HSE06 run on O vacancy with added Cl near the interface of nitrided SiO2 on the polar faces of 4H-SiC, 0.9 Å past interface 1 into nitrided amorphous SiO2 on the 4H-SiC(0001) Si face (remark: one site in one model; shallow levels aren't counted) finished: stable charge state at the VBM of 4H-SiC = 1 e, stable charge state for EF at the 4H-SiC conduction band minimum = -1 e